Formula  Space group  System  Method  Remark  Result
V<sub>3</sub>Hf  #225  -  HSE06 hybrid DFT  -  mean atomic volume 15.1 Å³ per atom
SiGe3O8  P1  -  r2SCAN meta-GGA  -  mean atomic volume 16.7 Å³ per atom
Rb2ZrBr5I  I4mm  -  evGW@r2SCAN  -  calculated band gap 5.52 eV
Mo2RuNi  I4/mmm  -  r2SCAN meta-GGA  -  DOS near E<sub>F</sub> (about ±0.2 eV) 0.502 states/eV per atom; mean magnitude of the group velocity on the Fermi surface 6.639 10⁵ m/s; polarization-averaged intraband plasma energy 6.837 eV; ħω_p,ab 7.221 eV; free-carrier plasma energy in the c direction 5.995 eV; (ρλ)_avg over directions 7.795 10⁻¹⁶ Ω m²
Th<sub>2</sub>NiMgN<sub>4</sub>  #25  +4.5% shear strain between [001] and [100]  r2SCAN+SOC  -  DOS near E<sub>F</sub> (about ±0.2 eV) 0.185 states/eV per atom; elastic strain energy 1.884 meV/atom; shear stress σ<sub>s</sub> 0.864 GPa
MnGe<sub>2</sub>SeTe<sub>2</sub>  #156  -  r2SCAN+rVV10  not the ground state  net spin moment 0.83 μB per atom
monoclinic NaN<sub>3</sub>  -  -  AFQMC  -  crystal binding energy relative to isolated atoms 3.939 eV per atom
TiGe<sub>2</sub>  #139  -  SevenNet-0 (machine-learned potential)  without LO-TO splitting  maximum zone-center phonon frequency (no LO-TO splitting) 148 cm^-1